Computed values

With r2SCAN+rVV10, we obtain for the (110) surface plane of OSZn2 in I-42d (8.7 Å slab) an electron affinity of 4.08 eV.
Calculations on Pt3Se8Sn in P-3m1 with r2SCAN+D3(BJ) (remark: doubtful: the average over energy may be far from the value at the Fermi level itself, and can even change the other way) yield a DOS near EF (about ±0.4 eV) of 0.136 states/eV per atom.
Calculations on Hg3O14V4Zn in C2 with DFT-PBEsol yield a computed bandgap of 1.73 eV.
Calculations on BeCdZn2S4 in Cm with AM05 (remark: doubtful: it includes the strain energy of another functional's geometry) yield a formation enthalpy of -0.70 eV atom⁻¹.
With DFT-PBEsol, we obtain for Y3Au4Ga2 in C2/m a mean atomic volume of 20.4 A^3/atom.
With vdW-DF3-opt1, we obtain for BaBiS2F in P4/nmm (remark: doubtful: it includes the strain energy of another functional's geometry) a formation enthalpy of -1.92 eV atom⁻¹.
With MS-B86bl, we obtain for Al3Fe2Si in Fd-3m (remark: doubtful: it includes the strain energy of another functional's geometry) a formation enthalpy of -0.34 eV atom⁻¹.
Calculations on the (001) surface of MoCo2 in Cmcm (10.2 Å film) with DFT-HSE06 yield a DOS near EF (about ±0.2 eV) of 0.464 states/eV per atom, a spin polarization around the Fermi energy of 0.11 % and a highest spin magnetic moment among all atomic sites of 1.932 Bohr magnetons.